First-principles data

formula	space group	theory	result
Ac₂Ta₂O₇Cl₂	C2/m, monoclinic	r2SCAN meta-GGA	avg. Bader charge (Ac) 2.31 e; avg. Bader charge (Ta) 3.01 e; avg. Bader charge (O) -1.30 e; avg. Bader charge (Cl) -0.77 e
TaRhGe	P-6m2	r2SCAN meta-GGA	avg. Bader charge (Ta) 1.23 e; avg. Bader charge (Rh) -0.91 e; avg. Bader charge (Ge) -0.32 e
Sr₂InSnO₆	P2₁/c, monoclinic	r2SCAN meta-GGA	avg. Bader charge (Sr) 1.63 e; avg. Bader charge (In) 1.99 e; avg. Bader charge (Sn) 2.56 e; avg. Bader charge (O) -1.30 e
YTiO₃	Cc, monoclinic	r2SCAN+U	avg. Bader charge (Y) 2.24 e; avg. Bader charge (Ti) 1.94 e; avg. Bader charge (O) -1.39 e
MnSO₄	F4̄3m, cubic	r2SCAN+U	avg. Bader charge (Mn) 1.65 e; avg. Bader charge (S) 4.18 e; avg. Bader charge (O) -1.46 e
HoPtBi	F-43m	r2SCAN meta-GGA	avg. Bader charge (Ho) 1.67 e; avg. Bader charge (Pt) -1.50 e; avg. Bader charge (Bi) -0.17 e
La₂TiPd₃As₄	P4̄m2, tetragonal	r2SCAN meta-GGA	avg. Bader charge (La) 1.61 e; avg. Bader charge (Ti) 1.24 e; avg. Bader charge (Pd) -0.54 e; avg. Bader charge (As) -0.71 e
V₃NiRh₄	Pmma, orthorhombic	r2SCAN meta-GGA	avg. Bader charge (V) 1.10 e; avg. Bader charge (Ni) -0.11 e; avg. Bader charge (Rh) -0.80 e
MnPd₈Bi₂	Immm, orthorhombic	r2SCAN meta-GGA	avg. Bader charge (Mn) 0.96 e; avg. Bader charge (Pd) -0.27 e; avg. Bader charge (Bi) 0.61 e
Ba₂Au₅Sb₃	Ibam, orthorhombic	r2SCAN+rVV10	avg. Bader charge (Ba) 1.35 e; avg. Bader charge (Au) -0.62 e; avg. Bader charge (Sb) 0.13 e
CsC₆	P6₃/mmc, hexagonal	r2SCAN meta-GGA	avg. Bader charge (Cs) 0.67 e; avg. Bader charge (C) -0.11 e
BiCmS₃	Pnma, orthorhombic	r2SCAN meta-GGA	avg. Bader charge (Bi) 1.38 e; average QTAIM charge on Cm 1.84 e; avg. Bader charge (S) -1.07 e
Ni3InSn5	P6/mmm	r2SCAN meta-GGA	avg. Bader charge (Ni) -0.34 e; avg. Bader charge (In) 0.25 e; avg. Bader charge (Sn) 0.15 e
ZnCrF₅	P2₁/c, monoclinic	r2SCAN+U	avg. Bader charge (Zn) 1.56 e; avg. Bader charge (Cr) 2.09 e; avg. Bader charge (F) -0.73 e
LaYSb	P4/nmm, tetragonal	r2SCAN+rVV10	avg. Bader charge (La) 1.25 e; avg. Bader charge (Sb) -1.99 e
CoNiZn₄	Cmmm, orthorhombic	r2SCAN meta-GGA	avg. Bader charge (Co) -0.31 e; avg. Bader charge (Ni) -0.41 e; avg. Bader charge (Zn) 0.18 e
RbUS₃	Pm3̄m, cubic	r2SCAN+rVV10	avg. Bader charge (Rb) 0.85 e; avg. Bader charge (U) 2.17 e; avg. Bader charge (S) -1.00 e
Rb₂YF₅	Pnma, orthorhombic	r2SCAN meta-GGA	avg. Bader charge (Rb) 0.90 e; avg. Bader charge (Y) 2.38 e; avg. Bader charge (F) -0.84 e
SrVO(PO₄)	C2/c, monoclinic	r2SCAN+U	avg. Bader charge (Sr) 1.67 e; avg. Bader charge (V) 1.96 e; avg. Bader charge (P) 3.86 e; avg. Bader charge (O) -1.50 e
CaReN₂	P4/mmm, tetragonal	r2SCAN meta-GGA	avg. Bader charge (Ca) 1.48 e; avg. Bader charge (Re) 1.43 e; avg. Bader charge (N) -1.46 e
LaAuGa₂Al	Imm2, orthorhombic	r2SCAN meta-GGA	avg. Bader charge (La) 1.51 e; avg. Bader charge (Au) -2.03 e; avg. Bader charge (Ga) -0.37 e; avg. Bader charge (Al) 1.26 e
Ta₄Nb₂Sn₃C₃	C2/c, monoclinic	r2SCAN meta-GGA	avg. Bader charge (Ta) 1.38 e; avg. Bader charge (Nb) 1.24 e; avg. Bader charge (Sn) -0.68 e; avg. Bader charge (C) -1.99 e
ordered Mg₀.₅Zn₁.₅Hf	P4/mmm, tetragonal	r2SCAN meta-GGA	avg. Bader charge (Mg) 1.53 e; avg. Bader charge (Hf) 1.00 e; avg. Bader charge (Zn) -1.17 e
SrP₆N₁₂H₄	Fmm2, orthorhombic	r2SCAN meta-GGA	avg. Bader charge (Sr) 1.66 e; avg. Bader charge (P) 3.67 e; avg. Bader charge (N) -2.12 e; avg. Bader charge (H) 0.45 e